Computed values

With ωB97M-V/C-PCM//B3LYP-D4, we obtain for the aqueous cleavage of the Si-O bond of SiF3-OSi(OH)3 (a cluster model of SiO2) by H3PO4 (2 further explicit waters, etchant at 1 mol/L, associative path) (remark: this method missed its lab check) a relative free energy ΔG of the adduct INT3 at 25 °C with the separated reactants as reference of 32.2 kJ/mol and a free energy of the product complex with respect to the isolated reactants at 25 °C of 32.9 kJ/mol.
With ωB97M-V/C-PCM//B3LYP-D4, we obtain for the aqueous cleavage of the Si-N bond of Si(NH2)2F-NHSiH3 (a cluster model of silicon nitride) by HF2⁻ (6 further explicit waters, etchant at 1 mol/L, associative path) (remark: this method missed its lab check) a relative free energy ΔG of the adduct INT3 at 25 °C with the separated reactants as reference of -33.9 kJ/mol, a ΔG(TS4) vs. separated reactants (2 H transfers, 25 °C) of 11.6 kJ/mol, a Gibbs free energy of the fourth intermediate (adduct) relative to the separated reactants at 25 °C of -4.1 kJ/mol and a Gibbs free energy of the fifth transition state (Si–N bond cleavage) relative to the separated reactants at 25 °C of 10.9 kJ/mol.
With ωB97M-V/C-PCM//B3LYP-D4, we obtain for aqueous HF2⁻ etching of the Si–Si bond in SiH2(NH2)-SiH3, a cluster model of Si-rich nitride (with 3 extra explicit water molecules and 1 M etchant, via an associative route) (remark: this method missed its lab check) an INT3 free energy at 25 °C referenced to infinitely separated reactants (after bond scission, with a new group on the reaction center) of -5.5 kJ/mol, a ΔG(TS4) vs. separated reactants (H transfer, 25 °C) of 12.9 kJ/mol and a free energy of the product complex with respect to the isolated reactants at 25 °C of -122.2 kJ/mol.
Calculations on the aqueous etch step in which HF and H3O⁺ together break the Si-O bond of the Ga-silicate cluster SiF3-OGa(OH)2(H2O) (3 additional explicit water molecules, 1 M preassociated etchant, associative pathway) with ωB97M-V/C-PCM//B3LYP-D4 (remark: this method missed its lab check; includes the metal's uptake of water; the metal may hold too few waters; forms with a further bridge, which can be much lower, were left out) yield a relative free energy ΔG of the adduct INT3 at 25 °C with the separated reactants as reference of -68.9 kJ/mol, a free energy of the Si–O bond-breaking transition state TS4 relative to the isolated reactants at 25 °C of -33.3 kJ/mol and a free energy of the product complex with respect to the isolated reactants at 25 °C of -47.1 kJ/mol.
With ωB97M-V/C-PCM//B3LYP-D4, we obtain for HF2⁻-mediated Sn–O bond cleavage in the SnF3-OSi(OH)3 cluster model of tin silicate in aqueous solution (3 additional explicit H₂O, etchant at 1 mol L⁻¹, path starting with binding of the new group at the metal center) (remark: this method missed its lab check; includes the metal's uptake of water; the metal may hold too few waters; forms with a further bridge, which can be much lower, were left out) a relative Gibbs energy of IM3 (bond unbroken, new non-aqua ligand on the metal center, separated reactants = 0, 25 °C) of -176.7 kJ/mol, a free energy of the Sn–O bond-breaking transition state TS4 relative to the isolated reactants at 25 °C of -125.7 kJ/mol and a free energy of the product complex with respect to the isolated reactants at 25 °C of -177.2 kJ/mol.
With PBE0-D3(BJ)/SMD//B3LYP-D4, we obtain for aqueous-phase Si–N bond breaking by H3PO4 in silicon nitride modeled by the Si(NH2)2F-NHSiH3 cluster (with 6 extra explicit water molecules and 1 M etchant, via an associative route) (remark: this method missed its lab check) a relative free energy ΔG of the adduct INT3 at 25 °C with the separated reactants as reference of -39.1 kJ/mol, a ΔG(TS4) vs. separated reactants (H transfer, 25 °C) of -46.4 kJ/mol, a Gibbs free energy of the fourth intermediate (adduct) relative to the separated reactants at 25 °C of -59.1 kJ/mol, a ΔG of the fifth intermediate (adduct) vs. separated reactants at 25 °C of -91.5 kJ/mol, a G(TS6, Si-N breaking) − G(separated reactants) at 25 °C of -58.8 kJ/mol and a free energy of the product complex with respect to the isolated reactants at 25 °C of -83.1 kJ/mol.
Calculations on the Si–N bond-breaking reaction between OH⁻ and a cluster mimicking silicon nitride (SiF3-NHSiH3) under aqueous conditions (with 6 extra explicit water molecules and 1 M etchant, via an associative route) with PBE0-D3(BJ)/SMD//B3LYP-D4 (remark: this method missed its lab check) yield a relative free energy ΔG of the adduct INT3 at 25 °C with the separated reactants as reference of -65.3 kJ/mol, a free energy of the Si–N bond-breaking transition state TS4 relative to the isolated reactants at 25 °C of -54.0 kJ/mol and a free energy of the product complex with respect to the isolated reactants at 25 °C of -91.1 kJ/mol.
With PBE0-D3(BJ)/SMD//B3LYP-D4, we obtain for the aqueous cleavage of the Si-N bond of SiF3-NHSi(NH2)3 (a cluster model of silicon nitride) by F⁻ (3 further explicit waters, etchant at 1 mol/L, associative path) (remark: this method missed its lab check) a relative free energy ΔG of the adduct INT3 at 25 °C with the separated reactants as reference of 7.1 kJ/mol, a ΔG(TS4) vs. separated reactants (H transfer, 25 °C) of 15.6 kJ/mol, a Gibbs free energy of the fourth intermediate (adduct) relative to the separated reactants at 25 °C of -43.4 kJ/mol, a Gibbs free energy of the fifth transition state (Si–N bond cleavage) relative to the separated reactants at 25 °C of -18.6 kJ/mol and a free energy of the product complex with respect to the isolated reactants at 25 °C of -47.2 kJ/mol.
Calculations on the aqueous cleavage of the Zr-O bond of Zr(OH)3-OZr(OH)3 (a cluster model of ZrO2) by H3PO4 (2 further explicit waters, etchant at 1 mol/L, a path on which the metal first binds the new group) with ωB97M-V/SMD//B3LYP-D4 (remark: this method missed its lab check; includes the metal's uptake of water; the metal may hold too few waters; forms with a further bridge, which can be much lower, were left out) yield a relative Gibbs energy of IM3 (bond unbroken, new non-aqua ligand on the metal center, separated reactants = 0, 25 °C) of -140.4 kJ/mol, a free energy of the Zr–O bond-breaking transition state TS4 relative to the isolated reactants at 25 °C of -89.8 kJ/mol and a free energy of the product complex with respect to the isolated reactants at 25 °C of -92.5 kJ/mol.
Calculations on H3O⁺-assisted hydrolytic cleavage of the Ge–O linkage of Ge(OH)F2-OSiH3 (a molecular model of SiGe oxide) in water (with 3 extra explicit water molecules and 1 M etchant, via an associative route) with LC-ωPBE-D3(BJ)/SMD//B3LYP-D4 (remark: this method missed its lab check; probably too high, as the hydronium must stay beside the bond) yield a relative free energy ΔG of the adduct INT3 at 25 °C with the separated reactants as reference of 35.3 kJ/mol, a free energy of the Ge–O bond-breaking transition state TS4 relative to the isolated reactants at 25 °C of 55.9 kJ/mol and a free energy of the product complex with respect to the isolated reactants at 25 °C of 41.8 kJ/mol.
With ωB97M-V/SMD//B3LYP-D4, we obtain for the reaction of Si(NH2)3-N(SiH3)2 (cluster model of silicon nitride) with H2O2 in water that cleaves the Si-N bond of the cluster while leaving the O-O bond of H2O2 intact (with 3 extra explicit water molecules and 1 M etchant, via an associative route) (remark: this method missed its lab check) a relative free energy ΔG of the adduct INT3 at 25 °C with the separated reactants as reference of -14.5 kJ/mol and a free energy of the product complex with respect to the isolated reactants at 25 °C of -19.4 kJ/mol.
Calculations on Si–O bond cleavage in Si(OH)F2-OSi(OH)3 (SiO2 cluster model) by HO2⁻ in aqueous solution with the anion's O–O bond left intact (with 3 extra explicit water molecules and 1 M etchant, via an associative route) with ωB97M-V/C-PCM//B3LYP-D4 (remark: this method missed its lab check) yield a relative free energy ΔG of the adduct INT3 at 25 °C with the separated reactants as reference of -6.0 kJ/mol and a free energy of the product complex with respect to the isolated reactants at 25 °C of -47.9 kJ/mol.